We ran transition-state theory on HSE06-D3(BJ)//r2SCAN+rVV10 on the reaction N-H* + HfCl4 → N-HfCl3* + HCl at a full inhibitor layer of hexafluoroacetylacetone (enol) (bound by Hhfac + NH2* → C5HO2F6* + NH3; 1.7 per nm²) on amorphous Si3N4 with surface densities of 4.3 NH2 and 4.3 NH per nm² (supercell area 1.16 nm², p_gas = 10 Pa) (remark: not checked against measurements; its edge-sharing tetrahedra may be unusually reactive; one patch of a glass that a learned potential made; the slab has a lower form; with estimated vibrations) and found that its log10 of the net rate per site in s⁻¹ at 150 °C, ignoring competing reactions is -12.3, its log10 of the net rate per site in s⁻¹ at 250 °C, ignoring competing reactions is -10.3 and its log10 of the net rate per site in s⁻¹ at 350 °C, ignoring competing reactions is -8.9.

We ran transition-state theory on rev-vdW-DF2//r2SCAN+rVV10 on the reaction MoO2Cl2 → MoO2Cl* + Cl* at a full inhibitor layer of ethanol (bound by EtOH → C2H5O* + ½ H2; 4.7 per nm²), less one molecule per cell, on bare Cu(111) slab (supercell area 1.48 nm², p_gas = 10 Pa) (remark: not checked against measurements; the inhibitors move aside, over an unknown barrier; the product can fall back, so it assumes a further step that takes 1 s; with estimated vibrations) and found that its log10 of the net rate per site in s⁻¹ at 250 °C, ignoring competing reactions is -1.5, its log10 of the net rate per site in s⁻¹ at 400 °C, ignoring competing reactions is -4.0 and its log10 of the net rate per site in s⁻¹ at 550 °C, ignoring competing reactions is -5.6.

When the reaction Mo(NtBu)2(NMe2)* + H2 → MoH(NtBu)(NHtBu)(NMe2)* on methylated amorphous SiO2 (a model of SiOCH), with 2.8 Si-CH3 and 1.4 OH per nm², carrying the product of O-H* + Mo(NtBu)2(NMe2)2 → O-Mo(NtBu)2(NMe2)* + HNMe2 (supercell area 1.45 nm², p_gas = 10 Pa) is calculated with transition-state theory on r2SCAN+rVV10 (remark: not checked against measurements; one patch of a glass that a learned potential made; the product can fall back, so it assumes a further step that takes 1 s; the reference surface relaxed to a lower form; the slab may have a lower form; with estimated vibrations), the log10 of the net rate per site in s⁻¹ at 150 °C, ignoring competing reactions is -14.5, the log10 of the net rate per site in s⁻¹ at 250 °C, ignoring competing reactions is -11.5, the log10 of the net rate per site in s⁻¹ at 350 °C, ignoring competing reactions is -11.2 and the log10 of the net rate per site in s⁻¹ at 450 °C, ignoring competing reactions is -11.3.

When the reaction Si-H* + SiHCl3 → Si-Cl* + SiH2Cl2 on silicon (100) surface, 2×1 dimer reconstruction, with one hydrogen atom on each dimer atom (supercell area 1.18 nm², p_gas = 10 Pa) is calculated with transition-state theory on rev-vdW-DF2//r2SCAN+rVV10 (remark: this method missed its lab check on sticking probabilities), the log10 of the net rate per site in s⁻¹ at 150 °C, ignoring competing reactions is -14.0, the log10 of the net rate per site in s⁻¹ at 250 °C, ignoring competing reactions is -11.3, the log10 of the net rate per site in s⁻¹ at 350 °C, ignoring competing reactions is -9.3 and the log10 of the net rate per site in s⁻¹ at 450 °C, ignoring competing reactions is -7.9.